{"compound": "Cs2SnCl4I2", "space_group": "I4/mmm", "method": "MACE-MPA-0 (machine-learned potential)", "remark": "without LO-TO splitting", "ω_max(Γ) [cm^-1]": 267}